Computed values

Compound  System  Method  Remark  Result
Si₀.₅Ge₀.₅(100)-2×1 capped with one H per dimer atom  etch step (*Ge)2(*SiH)GeH + CH3(g) → (*Ge)2(*SiH)Ge• + CH4(g) (CH3• taking H), 1.22 nm² cell  RPBE//r2SCAN+rVV10  not checked against measurements; one random arrangement of the alloy  adsorption energy before reaction (negative if bound) 0.03 eV; reaction energy (from the separated reactants to the separated products) -1.68 eV; reaction energy (from the separated reactants to the adsorbed products, before desorption) -1.56 eV; desorption energy of the gaseous product -0.12 eV
otherwise H-covered Si(001)-2×1 with rebonded SB steps  reaction SiCl4(g) → SiCl3* + Cl* (dissociative adsorption) at the two atoms of the upper terrace's last dimer (bare Si and bare Si), 4.73 nm² cell  r2SCAN+rVV10  not checked against measurements  adsorption energy before reaction (negative if bound) -0.38 eV; reaction energy (from the separated reactants to the product) -2.45 eV
α-cristobalite SiO2(101) with 4.9 single silanols per nm²  reaction O-SiMe3* + AlCl3 → O-AlCl2* + SiMe3Cl (inhibitor's displacement; following O-H* + SiMe3(NMe2) → O-SiMe3* + HNMe2; the grafted Si is bonded to one O of the surface), 1.63 nm² cell  RPBE//r2SCAN+rVV10  not checked against measurements  adsorption energy before reaction (negative if bound) -0.61 eV; reaction energy (from the separated reactants to the separated products, at the best site found) -0.74 eV
β-Si₃N₄(0001) surface with 6.0 NH₂/nm² and 6.0 NH/nm²  reaction N-H* + Si2H6 → N-SiH3* + SiH4 (first ligand exchange), 1.50 nm² cell  RPBE//r2SCAN+rVV10  not checked against measurements  adsorption energy before reaction (negative if bound) 0.45 eV; reaction energy (from the separated reactants to the separated products) -0.28 eV; reaction energy (from the separated reactants to the adsorbed products, before desorption) -0.03 eV; desorption energy of the gaseous product -0.25 eV
H-terminated Ge(100)-(2×1) (one H per dimer atom)  etch step (*Ge)2(*GeH)GeH + MeOH(g) → (*Ge)2(*GeH)Ge(OCH3) + H2(g) (MeOH replacing H), 1.28 nm² cell  HSE06-D3(BJ)//r2SCAN+rVV10 with a CCSD(T) cluster correction  not checked against measurements  adsorption energy before reaction (negative if bound) -0.29 eV; reaction energy (from the separated reactants to the separated products) -0.14 eV; reaction energy (from the separated reactants to the adsorbed products, before desorption) -0.21 eV; desorption energy of the gaseous product 0.08 eV